Calculated properties

Compound  Symmetry  Case  Functional  Remark  Result
tetragonal VMnGa  I4mm  neutral vanadium on the gallium site, 27 atoms per supercell  HISS  -  electronic density of states near the Fermi level (within about 0.4 eV) 0.405 states/eV per atom
trigonal Zr₂S (112̄0) surface  P3̄m1  3.5 Å thick film  HISS  -  E_vac − EF 3.65 eV
cubic MgRhCoSi (110) surface  F4̄3m  4.1 Å thick film  vdW-DF3-opt2  -  E_vac − EF 4.34 eV
rhombohedral Sc₈P₃S₄O  R3̄m  substitutional selenium impurity at the phosphorus site (Se_{P}), 1 in every 6 substituted  vdW-DF2  doubtful: it includes the strain energy of another functional's geometry  energy of substitution 0.35 eV